formula & case & functional & remark & O 1s binding energy shift without final-state effects, relative to the O average in the defect-free film [eV] & initial-state chemical shift of the O 1s XPS binding energy from the same atom's defect-free value [eV] \\
\hline
glassy InGaZnO$_4$ & O atom (bonded to 2 In, 1 Ga and 1 Zn; 3.82 Å from the defect) at interstitial H (charge -1; as a hydroxyl; nearest metals Ga at 2.5 Å, In at 2.6 Å, Zn at 2.8 Å, Zn at 2.9 Å and In at 3.1 Å) & r²SCAN & not checked against measurements; a learned potential made the glass; it may ionize in a larger cell; metals trap two of the electrons, and in HSE06 such forms are almost never as stable as charge +1; without the cell's charged background, about 0.2 eV higher per unit of positive charge; with the core hole its sign may differ & 0.27 & -0.28 \\